Simulation summary

Within transition-state theory with Eckart tunneling on PBE0-D3(BJ)//ωB97X-D3(BJ), RuCl2(CO)2 + CH3OH → RuH(CH3O)Cl2(CO)2 (gas phase, oxidative addition) (remark: the same calculation in ωB97M-V missed its lab check on rates; may be far slower at low pressure; the pair may be trapped as a complex) is found to have a log10 of the rate constant in cm³ molecule⁻¹ s⁻¹ (100 °C, high-pressure limit) of -32.9, a log10 of the rate constant in cm³ molecule⁻¹ s⁻¹ (200 °C, high-pressure limit) of -29.0, a log10 of the rate constant in cm³ molecule⁻¹ s⁻¹ (300 °C, high-pressure limit) of -26.4 and a log10 of the rate constant in cm³ molecule⁻¹ s⁻¹ (400 °C, high-pressure limit) of -24.5.

the gas-phase protolysis BBrI2 + HI → BI3 + HBr was studied in transition-state theory with Eckart tunneling on CCSD(T)//ωB97X-D3(BJ) (remark: the same calculation in ωB97M-V missed its lab check on rates; its basis overbinds saddles with such heavy atoms, so the barrier is probably too low), where its log10 of the rate constant in cm³ molecule⁻¹ s⁻¹ (100 °C, high-pressure limit) equals -25.6, its log10 of the rate constant in cm³ molecule⁻¹ s⁻¹ (200 °C, high-pressure limit) equals -23.1, its log10 of the rate constant in cm³ molecule⁻¹ s⁻¹ (300 °C, high-pressure limit) equals -21.4 and its log10 of the rate constant in cm³ molecule⁻¹ s⁻¹ (400 °C, high-pressure limit) equals -20.2.

Within transition-state theory with Eckart tunneling on ωB97M-V//ωB97X-D3(BJ), the gas-phase conversion of RuF5 to RuClF4 via protonolysis by HCl with release of HF (remark: this method missed its lab check on rates; in ωB97M-V at 300 °C it's limited by collisions, so only an upper bound; overstated, as the saddle lies below the reactants) is found to have a log10 of the rate constant in cm³ molecule⁻¹ s⁻¹ (100 °C, high-pressure limit) of -9.4, a log10 of the rate constant in cm³ molecule⁻¹ s⁻¹ (200 °C, high-pressure limit) of -9.4, a log10 of the rate constant in cm³ molecule⁻¹ s⁻¹ (300 °C, high-pressure limit) of -9.4 and a log10 of the rate constant in cm³ molecule⁻¹ s⁻¹ (400 °C, high-pressure limit) of -9.7.

the gas-phase conversion of TiCl3F to TiCl2F2 via protonolysis by HF with release of HCl was studied in transition-state theory with Eckart tunneling on PBE0-D3(BJ)//ωB97X-D3(BJ) (remark: the same calculation in ωB97M-V missed its lab check on rates), where its log10 of the rate constant in cm³ molecule⁻¹ s⁻¹ (100 °C, high-pressure limit) equals -16.9, its log10 of the rate constant in cm³ molecule⁻¹ s⁻¹ (200 °C, high-pressure limit) equals -16.1, its log10 of the rate constant in cm³ molecule⁻¹ s⁻¹ (300 °C, high-pressure limit) equals -15.6 and its log10 of the rate constant in cm³ molecule⁻¹ s⁻¹ (400 °C, high-pressure limit) equals -15.2.

Within transition-state theory with Eckart tunneling on r2SCAN-D4//ωB97X-D3(BJ), the gas-phase abstraction Cu(P(CH3)3)Cp + O → Cu(P(CH2)(CH3)2)Cp + OH (remark: not checked against measurements; in ωB97M-V at 300 °C it's limited by collisions, so only an upper bound; overstated, as the saddle lies below the reactants; the pair may be trapped as a complex) is found to have a log10 of the rate constant in cm³ molecule⁻¹ s⁻¹ (100 °C, high-pressure limit) of -9.2, a log10 of the rate constant in cm³ molecule⁻¹ s⁻¹ (200 °C, high-pressure limit) of -9.2, a log10 of the rate constant in cm³ molecule⁻¹ s⁻¹ (300 °C, high-pressure limit) of -9.1 and a log10 of the rate constant in cm³ molecule⁻¹ s⁻¹ (400 °C, high-pressure limit) of -9.1.

the gas-phase protolysis Rh(C2H4)2Cp + PH3 → Rh(C2H4)2(PH2) + CpH was studied in transition-state theory with Eckart tunneling on PW6B95-D3(BJ)//ωB97X-D3(BJ) (remark: the same calculation in ωB97M-V missed its lab check on rates), where its log10 of the rate constant in cm³ molecule⁻¹ s⁻¹ (100 °C, high-pressure limit) equals -32.7, its log10 of the rate constant in cm³ molecule⁻¹ s⁻¹ (200 °C, high-pressure limit) equals -28.7, its log10 of the rate constant in cm³ molecule⁻¹ s⁻¹ (300 °C, high-pressure limit) equals -26.1 and its log10 of the rate constant in cm³ molecule⁻¹ s⁻¹ (400 °C, high-pressure limit) equals -24.2.

Within transition-state theory with Eckart tunneling on ωB97M-V//ωB97X-D3(BJ), Pt(CH2CHCH2)2 + BH3 → PtH(CH2CHCH2) + BH2CH2CHCH2 (gas-phase ligand exchange) (remark: not checked against measurements) is found to have a log10 of the rate constant in cm³ molecule⁻¹ s⁻¹ (100 °C, high-pressure limit) of -18.5, a log10 of the rate constant in cm³ molecule⁻¹ s⁻¹ (200 °C, high-pressure limit) of -15.9, a log10 of the rate constant in cm³ molecule⁻¹ s⁻¹ (300 °C, high-pressure limit) of -14.5 and a log10 of the rate constant in cm³ molecule⁻¹ s⁻¹ (400 °C, high-pressure limit) of -14.1.

RhCl3 + SiH2I2 → RhCl2I + SiH2ClI (gas-phase ligand exchange) was studied in transition-state theory with Eckart tunneling on r2SCAN-D4//ωB97X-D3(BJ) (remark: not checked against measurements; a ground state's spin is unsure; needs a change of spin, so may be far slower; overstated, as the saddle lies below the reactants), where its log10 of the rate constant in cm³ molecule⁻¹ s⁻¹ (100 °C, singlet path, high-pressure limit) equals -10.0, its log10 of the rate constant in cm³ molecule⁻¹ s⁻¹ (200 °C, singlet path, high-pressure limit) equals -11.0, its log10 of the rate constant in cm³ molecule⁻¹ s⁻¹ (300 °C, singlet path, high-pressure limit) equals -11.8 and its log10 of the rate constant in cm³ molecule⁻¹ s⁻¹ (400 °C, singlet path, high-pressure limit) equals -12.3.

the gas-phase conversion of RuF5 to RuF4I via protonolysis by HI with release of HF was studied in transition-state theory with Eckart tunneling on PBE0-D3(BJ)//ωB97X-D3(BJ) (remark: the same calculation in ωB97M-V missed its lab check on rates; in ωB97M-V at 300 °C it's limited by collisions, so only an upper bound; overstated, as the saddle lies below the reactants), where its log10 of the rate constant in cm³ molecule⁻¹ s⁻¹ (100 °C, high-pressure limit) equals -9.6, its log10 of the rate constant in cm³ molecule⁻¹ s⁻¹ (200 °C, high-pressure limit) equals -9.6, its log10 of the rate constant in cm³ molecule⁻¹ s⁻¹ (300 °C, high-pressure limit) equals -9.5 and its log10 of the rate constant in cm³ molecule⁻¹ s⁻¹ (400 °C, high-pressure limit) equals -9.6.

the gas-phase conversion of Ta(NH2)Br4 to Ta(NH2)2Br3 via protonolysis by NH3 with release of HBr was studied in transition-state theory with Eckart tunneling on PW6B95-D3(BJ)//ωB97X-D3(BJ) (remark: the same calculation in ωB97M-V missed its lab check on rates), where its log10 of the rate constant in cm³ molecule⁻¹ s⁻¹ (100 °C, high-pressure limit) equals -19.1, its log10 of the rate constant in cm³ molecule⁻¹ s⁻¹ (200 °C, high-pressure limit) equals -17.9, its log10 of the rate constant in cm³ molecule⁻¹ s⁻¹ (300 °C, high-pressure limit) equals -17.1 and its log10 of the rate constant in cm³ molecule⁻¹ s⁻¹ (400 °C, high-pressure limit) equals -16.6.

Within transition-state theory with Eckart tunneling on PBE0-D3(BJ)//ωB97X-D3(BJ), the gas-phase protolysis Ta((CH3)3CN)(N(CH3)2)3 + (CH3)3CNH2 → Ta((CH3)3CNH)((CH3)3CN)(N(CH3)2)2 + HN(CH3)2 (remark: the same calculation in ωB97M-V missed its lab check on rates) is found to have a log10 of the rate constant in cm³ molecule⁻¹ s⁻¹ (100 °C, high-pressure limit) of -17.5, a log10 of the rate constant in cm³ molecule⁻¹ s⁻¹ (200 °C, high-pressure limit) of -17.3, a log10 of the rate constant in cm³ molecule⁻¹ s⁻¹ (300 °C, high-pressure limit) of -17.1 and a log10 of the rate constant in cm³ molecule⁻¹ s⁻¹ (400 °C, high-pressure limit) of -16.9.

the abstraction reaction NbF5 + GeH3 → NbF4 + GeH3F in the gas phase was studied in transition-state theory with Eckart tunneling on PBE0-D3(BJ)//ωB97X-D3(BJ) (remark: not checked against measurements), where its log10 of the rate constant in cm³ molecule⁻¹ s⁻¹ (100 °C, high-pressure limit) equals -15.2, its log10 of the rate constant in cm³ molecule⁻¹ s⁻¹ (200 °C, high-pressure limit) equals -14.8, its log10 of the rate constant in cm³ molecule⁻¹ s⁻¹ (300 °C, high-pressure limit) equals -14.5 and its log10 of the rate constant in cm³ molecule⁻¹ s⁻¹ (400 °C, high-pressure limit) equals -14.3.